DFT results

- MoO2(OH)-NHMoO2OH + HF2⁻ reaction in water (Mo–N cleavage, cluster model of an oxidized Mo nitride surface), 3 extra explicit H2O, [etchant] = 1 M, incoming ligand coordinates to the metal first: ωB97M-V/C-PCM//B3LYP-D4 (remark: this method missed its lab check; the change with temperature is unreliable; another path, with a much lower barrier, may be taken instead; the metal has fewer neighbors than in many solids, so may react far more easily than its film; the metal may hold too few waters; ωB97M-V's barriers on metals are below measured ones; forms with a further bridge, which can be much lower, were left out) log10(k_Eyring/s⁻¹) per bond at 80 °C with 1 mol/L etchant 9.0
- NH3-assisted hydrolysis of the Si–O bond in Si(OSiH3)(CH3)2-OSiH3 (a low-k organosilicate cluster model) in aqueous solution, with 3 extra explicit water molecules and 1 M etchant, via an associative route: LC-ωPBE-D3(BJ)/SMD//B3LYP-D4 (remark: this method missed its lab check; the change with temperature is unreliable) log10(k_Eyring/s⁻¹) per bond at 80 °C with 1 mol/L etchant -2.1